First-principles data

- K(110) on MoB(110) (α-MoB structure): r2SCAN+rVV10 interfacial work of separation 1.20 J/m^2, work of adhesion (lesser of the work of separation and twice the metal surface energy) 0.26 J/m^2, contact angle (CA) 0 °, equilibrium interface separation deq 2.45 Å